Calculated properties

## Sn6SSe4Te (No. 156)
PET-OMat-S (machine-learned potential) results
bulk modulus: 31 GPa